Cu2NiGeO5 [No. 12] was studied in r2SCAN+rVV10, where its magnetization M equals 0.4 μB per atom. Within optPBE-vdW, RaCrS2 [No. 129] is found to have a magnetization M of 1.0 μB per atom. Within SOGGA, Ce4Cu4O4TeS3 [I4mm] is found to have a magnetization M of 0.2 μB per atom. Within r2SCAN+rVV10, Mn5Ga6(010) surface [No. 71] (9.2 Å film) is found to have a magnetization M of 1.6 μB per atom.